Calculated properties

According to DFT (r2SCAN), the (411) surface of LuPt8 in I4/mmm has a work function of 5.1 eV.